First-principles data

When stannite Ag2CdGeSe4 is calculated with DFT (PBEsol), the atomic volume is 26 Å³/atom. When tetragonal ScRhPt2 (#123) (+2% uniaxial strain along [100], other dimensions held) is calculated with DFT (r2SCAN), the average DOS within approximately ±0.2 eV of the Fermi level is 0.835 states/eV per atom, the average vF is 4.309 10⁵ m/s, the strain-induced change in total energy is 5.972 meV/atom and the uniaxial stress σ (positive in tension) is 6.043 GPa. We ran HSE06+D3 on MgGeO3 (P21/m) (+2.4% biaxial strain in the (001) plane) and found that its longest O–X distance (X = first-shell neighbor) is 1.789 angstrom and its strain perpendicular to the (001) plane is -2.327 %. When monoclinic GaAl3N3P (#8) (+1.5% biaxial strain in the (010) plane) is calculated with DFT (r2SCAN), the lowest optical phonon frequency at Γ (imaginary shown as negative) is 148.7 cm-1. We ran r2SCAN+SOC on tetragonal BaCuAlSi2 (#119) and found that its atomic volume is 20 Å³/atom. When trigonal Cu3Ir4Ga2 (#164) is calculated with DFT (r2SCAN), the mass density is 15.36 g/cc, the mean nearest-neighbour distance is 2.529 angstrom, the unit cell dimension a is 4.201 angstrom, the lattice parameter c is 7.776 angstrom and the average Ga-site bond length (8 nearest neighbors) is 2.558 angstrom. When rhombohedral SnNb4Ge5 (#160) is calculated with DFT (PBEsol), the lowest optical phonon frequency at Γ (imaginary shown as negative) is 26.75 cm-1. When hexagonal BaSrCu4 (#191) is calculated with DFT (r2SCAN), the atomic volume is 23 Å³/atom. We ran hybrid DFT (HSE06) on rhombohedral Ti4C3 (#160) (on the lattice of Mo4C3) and found that its computed band-gap energy is 0.0 eV. We ran rigid-ion Morse (force field) on monoclinic Sc2SiGeO7 (#8) (-1.5% biaxial strain in the (001) plane) and found that its atomic volume is 12 Å³/atom. When CsNa2As (Fm-3m) is calculated with DFT (PBEsol) (remark: doubtful), the total (electronic + ionic) dielectric constant is 35. We ran rVV10 on trigonal TaSnSSe3 (#156) (+3% shear strain between [11-20] and [1-100]) (remark: without LO-TO splitting) and found that its ω_max(Γ) is 302 cm-1.